Computed values

free pair of neutral magnesium and iridium atoms, different orbitals for different spins, lowest state found by scalar-relativistic r2SCAN => ⟨S²⟩ at 1.2 Å 0.75, ⟨S²⟩ at 1.3 Å 0.76, ⟨S²⟩ at 1.4 Å 0.76, ⟨S²⟩ at 1.5 Å 0.75, ⟨S²⟩ at 1.6 Å 0.88, ⟨S²⟩ at 1.8 Å 0.82
free pair of neutral tin and lutetium atoms, different orbitals for different spins, lowest state found by scalar-relativistic r2SCAN => ⟨S²⟩ at 0.4 Å 3.76, ⟨S²⟩ at 0.45 Å 3.76, ⟨S²⟩ at 0.5 Å 3.76, ⟨S²⟩ at 0.6 Å 3.78, ⟨S²⟩ at 0.7 Å 3.76, ⟨S²⟩ at 0.8 Å 3.77
free pair of neutral oxygen and neon atoms, different orbitals for different spins, lowest state found by scalar-relativistic r2SCAN => ⟨S²⟩ at 2.2 Å 2.01, ⟨S²⟩ at 2.4 Å 2.01, ⟨S²⟩ at 2.6 Å 2.01
free pair of neutral scandium and chromium atoms, different orbitals for different spins, lowest state found by scalar-relativistic r2SCAN => ⟨S²⟩ at 0.2 Å 0.76, ⟨S²⟩ at 0.25 Å 0.76, ⟨S²⟩ at 0.3 Å 0.77, ⟨S²⟩ at 0.35 Å 0.77, ⟨S²⟩ at 0.4 Å 0.77, ⟨S²⟩ at 0.45 Å 0.77
an isolated pair of neutral Mo and Pd atoms, lowest electronic state found, spin-unrestricted by scalar-relativistic r2SCAN => ⟨S²⟩ at 2.2 Å 6.43
free pair of neutral arsenic and rhenium atoms, different orbitals for different spins, lowest state found by scalar-relativistic r2SCAN => ⟨S²⟩ at 1.4 Å 1.00, ⟨S²⟩ at 1.5 Å 1.00, ⟨S²⟩ at 1.6 Å 1.00, ⟨S²⟩ at 1.8 Å 1.01, ⟨S²⟩ at 2 Å 2.18, ⟨S²⟩ at 2.2 Å 2.57
an isolated pair of neutral C and Co atoms, lowest electronic state found, spin-unrestricted by scalar-relativistic r2SCAN => ⟨S²⟩ at 0.35 Å 3.75, ⟨S²⟩ at 0.4 Å 3.75, ⟨S²⟩ at 0.45 Å 3.75, ⟨S²⟩ at 0.5 Å 3.75, ⟨S²⟩ at 0.6 Å 0.75, ⟨S²⟩ at 0.7 Å 0.75
free pair of neutral vanadium and hafnium atoms, different orbitals for different spins, lowest state found by scalar-relativistic r2SCAN => ⟨S²⟩ at 0.3 Å 0.76, ⟨S²⟩ at 0.35 Å 0.76, ⟨S²⟩ at 0.4 Å 0.76, ⟨S²⟩ at 0.45 Å 0.77, ⟨S²⟩ at 0.5 Å 0.76, ⟨S²⟩ at 0.6 Å 0.76
isolated system of two neutral palladium atoms, different orbitals for different spins, lowest state found by scalar-relativistic r2SCAN => ⟨S²⟩ at 0.8 Å 1.04, ⟨S²⟩ at 0.9 Å 2.02, ⟨S²⟩ at 1 Å 2.02, ⟨S²⟩ at 1.1 Å 6.01, ⟨S²⟩ at 1.2 Å 6.01, ⟨S²⟩ at 1.3 Å 2.01
free pair of neutral phosphorus and tellurium atoms, different orbitals for different spins, lowest state found by scalar-relativistic r2SCAN => ⟨S²⟩ at 0.25 Å 0.75, ⟨S²⟩ at 0.3 Å 0.75, ⟨S²⟩ at 0.35 Å 0.75, ⟨S²⟩ at 0.4 Å 1.15, ⟨S²⟩ at 0.45 Å 3.75, ⟨S²⟩ at 0.5 Å 3.75
isolated system of two neutral iridium atoms, different orbitals for different spins, lowest state found by scalar-relativistic r2SCAN => ⟨S²⟩ at 0.45 Å 0.00, ⟨S²⟩ at 0.5 Å 2.00, ⟨S²⟩ at 0.6 Å 2.00, ⟨S²⟩ at 0.7 Å 6.01, ⟨S²⟩ at 0.8 Å 6.01, ⟨S²⟩ at 0.9 Å 6.01
free pair of neutral nickel and cadmium atoms, different orbitals for different spins, lowest state found by scalar-relativistic r2SCAN => ⟨S²⟩ at 0.7 Å 0.00, ⟨S²⟩ at 0.8 Å 0.00, ⟨S²⟩ at 0.9 Å 2.01, ⟨S²⟩ at 1 Å 2.01, ⟨S²⟩ at 1.1 Å 2.01, ⟨S²⟩ at 1.2 Å 0.00
an isolated pair of neutral Ti and Nb atoms, lowest electronic state found, spin-unrestricted by scalar-relativistic r2SCAN => ⟨S²⟩ at 0.25 Å 3.76, ⟨S²⟩ at 0.3 Å 3.76, ⟨S²⟩ at 0.35 Å 8.75, ⟨S²⟩ at 0.4 Å 8.75, ⟨S²⟩ at 0.45 Å 0.76, ⟨S²⟩ at 0.5 Å 0.76
free pair of neutral manganese and rhenium atoms, different orbitals for different spins, lowest state found by scalar-relativistic r2SCAN => ⟨S²⟩ at 0.3 Å 6.02, ⟨S²⟩ at 0.35 Å 6.01, ⟨S²⟩ at 0.4 Å 0.00, ⟨S²⟩ at 0.45 Å 2.01, ⟨S²⟩ at 0.5 Å 6.01, ⟨S²⟩ at 0.6 Å 6.01
free pair of neutral antimony and barium atoms, different orbitals for different spins, lowest state found by scalar-relativistic r2SCAN => ⟨S²⟩ at 0.8 Å 8.75, ⟨S²⟩ at 0.9 Å 2.09, ⟨S²⟩ at 1 Å 0.75, ⟨S²⟩ at 1.1 Å 0.75, ⟨S²⟩ at 1.2 Å 0.75, ⟨S²⟩ at 1.3 Å 0.75
free pair of neutral tin and tungsten atoms, different orbitals for different spins, lowest state found by scalar-relativistic r2SCAN => ⟨S²⟩ at 0.9 Å 0.00, ⟨S²⟩ at 1 Å 0.00, ⟨S²⟩ at 1.1 Å 0.00, ⟨S²⟩ at 1.2 Å 2.02, ⟨S²⟩ at 1.3 Å 2.03, ⟨S²⟩ at 1.4 Å 2.02
free pair of neutral vanadium and manganese atoms, different orbitals for different spins, lowest state found by scalar-relativistic r2SCAN => ⟨S²⟩ at 0.5 Å 2.03, ⟨S²⟩ at 0.6 Å 0.00, ⟨S²⟩ at 0.7 Å 0.00, ⟨S²⟩ at 0.8 Å 0.00, ⟨S²⟩ at 0.9 Å 0.00, ⟨S²⟩ at 1 Å 0.00
free pair of neutral cesium and mercury atoms, different orbitals for different spins, lowest state found by scalar-relativistic r2SCAN => ⟨S²⟩ at 2.6 Å 0.75, ⟨S²⟩ at 2.8 Å 0.75, ⟨S²⟩ at 3 Å 0.75, ⟨S²⟩ at 3.25 Å 0.75, ⟨S²⟩ at 3.5 Å 0.75, ⟨S²⟩ at 3.75 Å 0.75
free pair of neutral tellurium and cesium atoms, different orbitals for different spins, lowest state found by scalar-relativistic r2SCAN => ⟨S²⟩ at 0.35 Å 0.75, ⟨S²⟩ at 0.4 Å 0.75, ⟨S²⟩ at 0.45 Å 0.75, ⟨S²⟩ at 0.5 Å 0.75, ⟨S²⟩ at 0.6 Å 1.75, ⟨S²⟩ at 0.7 Å 0.77
free pair of neutral magnesium and silver atoms, different orbitals for different spins, lowest state found by scalar-relativistic r2SCAN => ⟨S²⟩ at 1.1 Å 1.04, ⟨S²⟩ at 1.2 Å 0.77, ⟨S²⟩ at 1.3 Å 0.77, ⟨S²⟩ at 1.4 Å 0.77, ⟨S²⟩ at 1.5 Å 0.77, ⟨S²⟩ at 1.6 Å 0.77
an isolated pair of neutral S and Zr atoms, lowest electronic state found, spin-unrestricted by scalar-relativistic r2SCAN => ⟨S²⟩ at 0.5 Å 0.00, ⟨S²⟩ at 0.6 Å 0.00, ⟨S²⟩ at 0.7 Å 0.00, ⟨S²⟩ at 0.8 Å 0.00, ⟨S²⟩ at 0.9 Å 0.00, ⟨S²⟩ at 1 Å 2.00
free pair of neutral hydrogen and lithium atoms, different orbitals for different spins, lowest state found by scalar-relativistic r2SCAN => ⟨S²⟩ at 1.2 Å 0.00
free pair of neutral neon and scandium atoms, different orbitals for different spins, lowest state found by scalar-relativistic r2SCAN => ⟨S²⟩ at 0.125 Å 0.75, ⟨S²⟩ at 0.15 Å 0.75, ⟨S²⟩ at 0.2 Å 0.75, ⟨S²⟩ at 0.25 Å 0.76, ⟨S²⟩ at 0.3 Å 0.75, ⟨S²⟩ at 0.35 Å 0.75
free pair of neutral oxygen and silver atoms, different orbitals for different spins, lowest state found by scalar-relativistic r2SCAN => ⟨S²⟩ at 0.5 Å 0.76, ⟨S²⟩ at 0.6 Å 0.76, ⟨S²⟩ at 0.7 Å 0.76, ⟨S²⟩ at 0.8 Å 0.75, ⟨S²⟩ at 0.9 Å 0.75, ⟨S²⟩ at 1 Å 0.75